Computed values

ordered Cd₀.₂₅Hg₀.₂₅Zn₀.₅Te in Cm, No. 8 (+2% strain applied along the [100] axis) was studied in DFT (LDA), where its calculated Eg equals 0.43 eV. Within rSCAN, LaZn2InGe in Imm2 (remark: doubtful: it includes the strain energy of another functional's geometry) is found to have an E_form of -0.47 eV atom⁻¹. Al5N2P2As in R3m (-3% uniaxial strain along [1-100], other dimensions held) was studied in PET-OMat-S (machine-learned potential) (remark: without LO-TO splitting), where its highest Γ-point phonon frequency equals 702 cm^-1. Within DSH, ordered In₀.₂₅Ga₀.₅Al₀.₂₅As in Amm2, No. 38 (-2% strain applied along the [100] axis) is found to have a calculated Eg of 1.35 eV. Sr₂Li₂CoO₂S₂ in I4/mmm, No. 139 (under uniaxial strain of +1.5% in the [001] direction, other dimensions fixed) was studied in DFT-r2SCAN, where its net magnetization equals 0.26 μB/atom. Within SCAN, Ti4PdInC2 in P-6m2 (on the lattice of Ti4CuInC2) is found to have a N(E) within ~0.2 eV of EF of 0.657 states/eV per atom. Within HSEsol, ordered AgAl₀.₅In₀.₅ in R3m, No. 160 is found to have a N(E) within ~0.2 eV of EF of 0.279 states/eV per atom and a mean Fermi velocity ⟨vF⟩ of 13.07 10⁵ m/s. TiIrP in P6̄2m, No. 189 was studied in DFT-PBEsol, where its Voigt–Reuss–Hill shear modulus equals 100.5 GPa, its E_Hill equals 265.0 GPa, its elastic constant C11 equals 416.9 GPa, its elastic constant C12 equals 185.2 GPa, its elastic constant C13 equals 171.1 GPa and its elastic constant C33 equals 327.4 GPa. SbAsP6 in R3 was studied in TASK, where its CBM effective mass equals 0.78 m₀. Within MACE-MPA-0 (machine-learned potential), MgLu2Zn in P4/mmm is found to have an E_form of -0.20 eV atom⁻¹. Cu₇Te in Fm3̄m, No. 225 was studied in DFT-r2SCAN, where its E_form equals 0.19 eV atom⁻¹. ordered Zn₁.₅Cd₀.₅OS in C2, No. 5 (biaxially strained by +1% in the (001) plane) was studied in DFT-r2SCAN, where its wavenumber of the lowest-lying optical phonon at the Brillouin zone centre (negative if imaginary) equals 80.62 cm^-1, its average high-frequency dielectric constant equals 5.403 and its direction-averaged n(0) equals 2.324. Within DFT-PBEsol, LaPtZn in P6̄m2, No. 187 is found to have an average volume per atom of 21.6 Å³ per atom. ordered Hg₀.₅Cd₀.₅Se₀.₂₅Te₀.₇₅ in Fmm2, No. 42 was studied in DFT-r2SCAN, where its E_form equals -0.40 eV atom⁻¹. Within DFT-PBEsol, SrMgPt₂Al in I4̄m2, No. 119 is found to have an average volume per atom of 20.2 Å³ per atom. CaYZn in I4mm, No. 107 was studied in DFT-PBEsol, where its Debye temperature from elastic constants equals 264.0 K. CaNi2AgZn2 in P-3m1 was studied in DFT-HSE06, where its wavenumber of the lowest-lying optical phonon at the Brillouin zone centre (negative if imaginary) equals 85.67 cm^-1. ZrSn₂O₆ in P3̄1m, No. 162 was studied in DFT-r2SCAN, where its calculated Eg^dir equals 3.950 eV. La₂PSe in P4/mmm, No. 123 (at the lattice parameters of La₂AsSe) was studied in DFT-PBEsol, where its N(E) within ~0.2 eV of EF equals 0.400 states/eV per atom, its mean Fermi velocity ⟨vF⟩ equals 6.435 10⁵ m/s, its free-carrier plasma energy averaged over all directions equals 4.073 eV, its ab-plane unscreened plasma frequency equals 4.054 eV, its intraband plasma energy for polarisation parallel to the c axis equals 4.112 eV and its orientationally averaged ρλ figure of merit equals 20.19 10⁻¹⁶ Ω m². Within DFT (LDA), Cu2ZnSnS2Te2 in Fmm2 (at 4 GPa) is found to have a calculated Eg of 0.00 eV. Within DFT-PBEsol, TiCuAl in Immm, No. 71 is found to have a N(E) within ~0.2 eV of EF of 0.941 states/eV per atom, a free-carrier plasma energy averaged over all directions of 3.942 eV and an orientationally averaged ρλ figure of merit of 10.13 10⁻¹⁶ Ω m². Within DFT (LDA), CsAgPtF₆ in P312, No. 149 is found to have a calculated Eg of 2.01 eV. Ti₃Zn₂Ga in P4/mmm, No. 123 ((001) in-plane biaxial strain of +1.5%, no out-of-plane cell relaxation) was studied in DFT-r2SCAN, where its N(E) within ~0.2 eV of EF equals 0.927 states/eV per atom, its strain energy equals 5.431 meV atom⁻¹ and its avg. in-plane stress (+ = tension) equals 3.590 GPa. Within DFT (LDA), WCo in P4/mmm, No. 123 is found to have a N(E) within ~0.2 eV of EF of 0.583 states/eV per atom and a mean Fermi velocity ⟨vF⟩ of 5.451 10⁵ m/s. Within HSE12s, Pd₂AuAl₃ in P4/mmm, No. 123 is found to have a N(E) within ~0.2 eV of EF of 0.213 states/eV per atom. Ga₂AlPAs₂ in I4̄m2, No. 119 (at 0.5 gigapascals) was studied in PET-OMat-S (machine-learned potential), where its average volume per atom equals 22.5 Å³ per atom. Within HISS, CaSnO₃ in C2/m, No. 12 is found to have a calculated Eg^dir of 4.942 eV. Within r2SCAN+rVV10, ordered Cd₀.₂₅Hg₀.₇₅S₀.₅Te₀.₅ in R3m, No. 160 is found to have an E_form of -0.25 eV atom⁻¹. GaSb was studied in DFT-HSE06, where its calculated Eg equals 0.82 eV. In experiments on it, the band gap is 0.67 eV (zincblende, 300 K). Within PET-MAD-S 1.6 (machine-learned potential), ordered Ge₀.₁Si₀.₉ in R3m, No. 160 is found to have an elastic constant C44 of 48.93 GPa, a νH of 0.237, a Vickers hardness HV from an empirical formula of 8.243 GPa, a polycrystalline longitudinal sound velocity of 7.732 km s⁻¹, a shear sound speed (polycrystalline) of 4.540 km s⁻¹ and a Debye temperature from elastic constants of 548.4 K. Within SevenNet-0 (machine-learned potential), Ag₃CuAu₂Sn₂ in Amm2, No. 38 (remark: without LO-TO splitting) is found to have a highest Γ-point phonon frequency of 145 cm^-1. La₂Ge₂Se in R3̄m, No. 166 (+0.75% shear deformation between [0001] and [112̄0]) was studied in PET-OMat-S (machine-learned potential) (remark: without LO-TO splitting), where its highest Γ-point phonon frequency equals 200 cm^-1.